DFT results

compound, space group, case, method, density of states within about 0.4 eV of the Fermi energy [states/eV per atom]
orthorhombic MgHf2In3, No. 65, "Li atom occupying a Mg lattice site, 1 out of 6", r2SCAN+SOC, 0.346